DFT results

| formula | space group | method | result | experiment |
|---|---|---|---|---|
| SrAl2Sn2 | P-3m1 | r²SCAN | CIELAB lightness L* 76; CIELAB a* 1; b* (CIELAB color) -7; C* 7 | - |
| C18H14N2O2 | P-1 | r2SCAN+rVV10 | energy above the hull (EAH) 267 meV/atom; E_coh 5.22 eV per atom; crystallographic density D_x 1.46 g/cm3 | - |
| ScZrCu4Ga2 | P-6m2 | r²SCAN | Cu–Ga nearest-neighbor distance 2.48 Å; Sc–Cu nearest-neighbor distance 2.69 Å; Zr–Cu nearest-neighbor distance 2.72 Å | - |
| Zr8Ag | I4/mmm | r²SCAN | formation enthalpy 0.08 eV per atom | - |
| ZrBi2 | Pnnm | r2SCAN+rVV10 | density of states at the Fermi level 0.21 per eV per atom | - |
| tetragonal spinel ZnMn2O4 | - | r2SCAN+U | ⟨q_Bader⟩(Zn) 1.35 e; ⟨q_Bader⟩(Mn) 1.81 e; ⟨q_Bader⟩(O) -1.24 e | - |
| MgAg4Zn2 | I4/mmm | r²SCAN | volume-normalized absorption cross section of a small nanosphere in water (400–700 nm) 10 μm²/μm³; volume-normalized absorption cross section of a small nanosphere in water (700–1350 nm) 2.4 μm²/μm³ | - |
| Tl2H2Se | C2/m | r2SCAN+rVV10 | volume 28.3 Å³ per atom | - |
| Hf2Rh3In2 | R-3m | r²SCAN | Hf 5d partial density of states at the Fermi level per eV per Hf atom 0.23; Rh 4d partial density of states at the Fermi level per eV per Rh atom 0.20; In 5s partial density of states at the Fermi level per eV per In atom 0.022; In 5p partial density of states at the Fermi level per eV per In atom 0.21 | - |
| Hf2CoZn | P4/mmm | r²SCAN | volume-normalized absorption cross section of a small nanosphere in water (400–700 nm) 12 μm²/μm³; volume-normalized absorption cross section of a small nanosphere in water (700–1350 nm) 4.0 μm²/μm³ | - |
| SrZn5Ga7 | Imm2 | r²SCAN | ε_2^inter(0.5 eV) 219; ε_2^inter(0.75 eV) 132; ε_2^inter(1 eV) 101; ε_2^inter(1.25 eV) 61; ε_2^inter(1.5 eV) 43; ε_2^inter(2 eV) 27 | - |
| Ca2N | R-3m | r2SCAN+rVV10 | density of states at the Fermi level 0.27 per eV per atom | - |
| LiPt2CdGa2 | P-3m1 | r²SCAN | mean Bader basin volume V_Bader of Li 3.3 Å³; mean Bader basin volume V_Bader of Pt 23.6 Å³; mean Bader basin volume V_Bader of Cd 16.5 Å³; mean Bader basin volume V_Bader of Ga 13.7 Å³ | - |
| KTl2F3 | Immm | r²SCAN | electron DOS effective mass 1.4 mₑ; CB effective density of states at room temperature 4.3e+19 per cm³; energy difference between the first and second conduction bands 0.49 eV; hole effective mass m_h* 0.92 mₑ; effective hole mass for density of states calculations 2.4 mₑ; VB effective density of states at room temperature 9.1e+19 per cm³ | - |
| Sr2HgIrO6 | R-3 | r²SCAN | hole eff. mass (ab plane) 3.1 mₑ; m*_h,∥c 2.7 mₑ | - |
| Ba2InGaS5 | Cmc2_1 | r2SCAN+rVV10 | energy offset between the first and second valence bands 0.03 eV | - |
| RbRh5S8 | C2/m | r²SCAN | B/G ratio 2.16; longitudinal sound velocity 4.82 km s⁻¹; transverse sound velocity 2.57 km s⁻¹; average elastic wave velocity v_m 2.88 km s⁻¹; Debye characteristic temperature 322 K; κ_min 0.78 W m-1 K-1 | - |
| AcAsO | Cmcm | r²SCAN | number of 4p electrons per arsenic atom in filled states 3.3; arsenic 4p band centre (filled states only, Fermi level at zero) -2.69 eV; number of 2p electrons per oxygen atom in filled states 4.6; oxygen 2p band centre (filled states only, Fermi level at zero) -3.36 eV | - |
| SrBe2As2 | P-3m1 | r2SCAN shifted to the HSE06 gap | calculated absorption onset energy minus bandgap 0.98 eV; direct optical absorption onset E_onset at 10 μm⁻¹ 2.47 eV; direct absorption coefficient at 589 nm 0.63 per μm; ideal PCE at 0.5 μm absorber thickness (direct transitions only) 9.8 % | - |
| Ba7BrClF12 | P-6 | r²SCAN | effective mass of conduction electrons within the a–b plane 0.80 mₑ; m_e* along c 0.48 mₑ | - |
| K5Zr2F13 | C2/m | r²SCAN | formation enthalpy -3.63 eV per atom | - |
| Li2SeO4 | R-3 | r²SCAN | formation enthalpy -1.57 eV per atom | formation enthalpy = -1127.7 kJ/mol (single crystal, 298.15 K, solution calorimetry) |
| CuV2O6 | P-1 | r²SCAN | elastic constant C44 32.3 GPa; elastic constant C55 50.5 GPa; elastic constant C66 26.8 GPa; elastic constant C14 38.8 GPa; elastic constant C15 -18.3 GPa; elastic constant C16 3.3 GPa | - |
| Y2MgZn2 | P4/mbm | r²SCAN | formation enthalpy -0.34 eV per atom | - |